Calculated properties

[RPBE] (221)[1-10] Σ9 symmetric tilt grain boundary in fcc Cu, 40-site bicrystal, 2.5 Å wide at its narrowest, GBs every 12 Å, 450 eV basis cutoff, strained along the GB normal at 0 K with lateral lattice constants fixed, ε = 0 at the pristine bicrystal length, positive = tensile (remark: not fully relaxed; a rearranged structure's, as it has already given way in part): normal stress σ_n (ε = 18.75%) = 8.1 GPa, normal stress σ_n (ε = 19.5%) = 8.3 GPa, normal stress σ_n (ε = 21%) = 7.6 GPa
[PBEsol] interstitial P at the Σ7 (321)[-111] symmetric tilt grain boundary in bcc W, 1 P/(0.38 nm² GB), tension ⊥ GB, T = 0 K, fixed lateral cell, 60-site bicrystal, min. width 5.5 Å, GB–GB distance 13 Å, ε vs. clean bicrystal length, tension > 0 (remark: not fully relaxed): normal stress σ_n (ε = 21%) = 20.1 GPa, normal stress σ_n (ε = 24%) = 18.1 GPa
[PBEsol] Σ3 (111)[1-10] symmetric tilt grain boundary in fluorite CoSi2, 30-site bicrystal, 3.8 Å wide at its narrowest, GBs every 15 Å, 450 eV basis cutoff, strained along the GB normal at 0 K with lateral lattice constants fixed, ε = 0 at the pristine bicrystal length, positive = tensile (remark: a lower structure of the boundary may exist; the cell has a further fault beside this boundary; not fully relaxed): normal stress σ_n (ε = 16.5%) = 19.2 GPa, normal stress σ_n (ε = 18%) = 18.6 GPa
[PBEsol] perfect crystal of hcp Ru, tension normal to (11-21) at 0 K, lateral lattice fixed, no shear, smallest cell so no slip is possible, tensile stress positive: normal stress σ_n (ε = 18%) = 49.7 GPa, normal stress σ_n (ε = 21%) = 50.0 GPa, normal stress σ_n (ε = 21.75%) = 49.8 GPa, normal stress σ_n (ε = 22.5%) = 49.6 GPa, normal stress σ_n (ε = 24%) = 48.9 GPa, normal stress σ_n (ε = 27%) = 47.1 GPa